We ran hybrid DFT (HSE06) on a (101)-oriented slab of Ir2 Mg1 Ti2 (thickness ≈ 11 Å, indices referred to the ordered cell, Co substituted for the outermost Ir) and found that its electron work function is 3.7 eV.